First-principles data

Formula	Case	Functional	Remark	Result
tetragonal BaTiO3	Au_{Ti}	DD-RSH-CAM	the perfect host is probably unstable at 0 K	shortest Au–O bond length, q = +1 1.94 Å; Au dopant offset from the lattice site at q = +1 0.21 Å; shortest Au–O bond length, q = -1 2.01 Å; Au dopant offset from the lattice site at q = -1 0.12 Å; shortest Au–O bond length, q = -2 2.15 Å; Au dopant offset from the lattice site at q = -2 0.11 Å
zeta-Nb2O5	Au_{i}	r²SCAN	-	shortest Au–O bond length, q = +5 1.96 Å; shortest Au–O bond length, q = +3 1.98 Å; shortest Au–O bond length, q = +1 2.00 Å